Calculated properties

Q: What does vdW-DF2 give for BH₃/TiN(100), clean surface (coverage 0.86 per nm², intact)?
A: The shortest bond from adsorbate B to surface N is 1.56 Å.